[rev-vdW-DF2] rhombohedral InGaS2 in R3m (remark: doubtful: it includes the strain energy of another functional's geometry): enthalpy of formation = -0.66 eV per atom
[revTPSS] monoclinic HfTi3Si2Ge2 in Pm (remark: doubtful: it includes the strain energy of another functional's geometry): enthalpy of formation = -0.78 eV per atom
[DFT-PBE] orthorhombic TiBe3 in Immm: enthalpy of formation = 0.16 eV per atom
[MACE-MPA-0+D3(BJ) (machine-learned potential)] InGaScAlO6 in Cm: enthalpy of formation = -2.60 eV per atom
[PET-OMat-S (machine-learned potential)] tetragonal Hf2ZrCN2 in I4mm: enthalpy of formation = -1.58 eV per atom
[RPBE] rhombohedral Mg2HgZnTe4 in R3m (remark: doubtful: it includes the strain energy of another functional's geometry): enthalpy of formation = -0.60 eV per atom
[DFT (LDA)] In4Ga4Se3STe4, sheet (remark: doubtful: it includes the strain energy of another functional's geometry): enthalpy of formation = -0.37 eV per atom
[PBEsol+D3] orthorhombic In2Te5 in Cmc21 (remark: doubtful: it includes the strain energy of another functional's geometry): enthalpy of formation = -0.18 eV per atom; vs measured: In2Te5 (phase not stated): formation enthalpy -175.3 kJ/mol (298.15 K)
[TPSS] triclinic SnSiGe2O8 in P-1 (remark: doubtful: it includes the strain energy of another functional's geometry): enthalpy of formation = -1.92 eV per atom
[DFT-r2SCAN] rhombohedral La4Zr3O12 in R-3: enthalpy of formation = -3.82 eV per atom
[rev-vdW-DF2] D019 WIr3 in P63/mmc (remark: doubtful: it includes the strain energy of another functional's geometry): enthalpy of formation = -0.36 eV per atom
[BLYP] monoclinic Zr2Mo3WN6 in Cm (remark: doubtful: it includes the strain energy of another functional's geometry): enthalpy of formation = -0.84 eV per atom
[DFT (LDA)] rhombohedral InAlO3 in R32: enthalpy of formation = -2.56 eV per atom
[DFT-PBE] trigonal PdInSn in P3m1: enthalpy of formation = -0.26 eV per atom
[DFT-PBE] monoclinic PdPt2Ni12 in C2/m: enthalpy of formation = 0.04 eV per atom
[DFT-PBE] rhombohedral InGaTe2 in R-3m: enthalpy of formation = -0.25 eV per atom